SevenNet-0 (machine-learned potential) gives hexagonal ordered CrW₀.₅Mo₀.₅N₂ (space group P6̄m2) an energy of formation of -0.5 eV/atom. PBEsol predicts that orthorhombic Y₂ScIrGa₃Ge₂ (space group Amm2) has an energy of formation of -0.9 eV/atom. r²SCAN predicts that monoclinic PbSnSSe (space group Cm) has an energy of formation of -0.5 eV/atom. HSE06 gives orthorhombic Sr₄Pd₃Au₅Sn₂Ge₆ (space group Fmm2) (remark: doubtful: it includes the strain energy of another functional's geometry) an energy of formation of -0.6 eV/atom. rSCAN predicts that NaAuPbSe2 (space group P2/c) (remark: doubtful: it includes the strain energy of another functional's geometry) has an energy of formation of -0.7 eV/atom. SCAN+rVV10 gives tetragonal Fe₃Al₅ (space group P4/mmm) (remark: doubtful: it includes the strain energy of another functional's geometry) an energy of formation of -0.4 eV/atom. When FeSi (P213) is measured, the formation enthalpy is -19 kcal/mol, or -0.412 eV/atom (298 K). rMS-RPBEl predicts that FeSi (space group Pm-3m) (remark: doubtful: it includes the strain energy of another functional's geometry) has an energy of formation of -0.5 eV/atom. PET-OMAD-S (machine-learned potential) gives Ti10SiGe (space group C2/m) an energy of formation of -0.3 eV/atom. HSE06 predicts that tetragonal ordered Sr₀.₅Ca₀.₅Se₂ (space group P4/nbm) has an energy of formation of -1.5 eV/atom. SevenNet-0 (machine-learned potential) predicts that orthorhombic Ca₂AgIn (space group Pmma) has an energy of formation of -0.4 eV/atom. r²SCAN predicts that tetragonal ordered InP₀.₈As₀.₂ (space group I4̄) has an energy of formation of -0.4 eV/atom. BEEF-vdW gives SrPtO3 (space group Cmcm) (remark: doubtful: it includes the strain energy of another functional's geometry) an energy of formation of -1.6 eV/atom. r2SCAN-L predicts that rhombohedral Ba₂PtSi (space group R3m) (remark: doubtful: it includes the strain energy of another functional's geometry) has an energy of formation of -0.7 eV/atom. HSE06 predicts that monoclinic Ca₃Ag₂F₈ (space group P2/m) has an energy of formation of -3.1 eV/atom. LDA gives tetragonal Nb₂RhCo (space group P4/mmm) (remark: doubtful: it includes the strain energy of another functional's geometry) an energy of formation of -0.3 eV/atom. r²SCAN gives tetragonal La₂Ni₂Pd₄B (space group I4/mmm) an energy of formation of -0.6 eV/atom. PBEsol gives Al2B5N7 (space group C2) an energy of formation of -1.1 eV/atom. PBEsol predicts that PbCuF4 (space group C2/m) has an energy of formation of -1.9 eV/atom. SevenNet-l3i5+D3(BJ) (machine-learned potential) gives an atomically thin sheet of triclinic BaBi₂F₁₂ (space group P1̄) (thickness 1 layer) an energy of formation of -2.3 eV/atom. MACE-MPA-0 (machine-learned potential) gives Mn3FeB4 (space group Pc) an energy of formation of -0.5 eV/atom. MACE-MPA-0 (machine-learned potential) predicts that monoclinic ZrTaSn₂Se₈ (space group P2/m) (remark: doubtful: it includes the strain energy of another functional's geometry) has an energy of formation of -0.7 eV/atom. PBEsol gives Ga3PSb2 (space group P3m1) an energy of formation of -0.1 eV/atom. SOGGA gives trigonal ordered LaPtSb₀.₅P₀.₅ (space group P3m1) (remark: doubtful: it includes the strain energy of another functional's geometry) an energy of formation of -1.2 eV/atom. PBEsol predicts that LaO2 (space group Amm2) has an energy of formation of -2.9 eV/atom.